Calculated properties

Crystal; System; Method; Remark; ΔEf w.r.t. 0.5 SrTiO3 + 0.5 NdAlO3 (both perovskite) [meV per formula unit]
perovskite-phase SrTiO3 with Nd occupying 4 of the Sr sites and Al occupying 4 of the Ti sites in 8 formula units; one quasi-random structure, cell and atomic positions fully optimized; DFT (LDA); not checked against measurements; 76.8